## PtZnSn₂ in P3̄m1
PET-OMAD-S (machine-learned potential) results
bulk elastic modulus: 80 GPa

## Sr₃TaNb₂O₉ in P3̄m1
MACE-MPA-0 (machine-learned potential) results
bulk elastic modulus: 174 GPa

## In₄GaP₂Sb₃ in Cm
PET-MAD-S 1.6 (machine-learned potential) results
bulk elastic modulus: 51 GPa

## Ge₃Si₁₁C₂ in Cm
MACE-MPA-0 (machine-learned potential) results
bulk elastic modulus: 73 GPa

## MgCdGe2As4 in I-4
PBE results
bulk elastic modulus: 52 GPa

## MnFe₂Ni₃ in P2/m
MEAM (force field) results
bulk elastic modulus: 172 GPa

## Au₂Ag₃Pd₃In₂ in Pm
SevenNet-l3i5 (machine-learned potential) results
bulk elastic modulus: 102 GPa

## Zr₃RhCu₂ in Cmmm
PET-OMAD-S (machine-learned potential) results
bulk elastic modulus: 129 GPa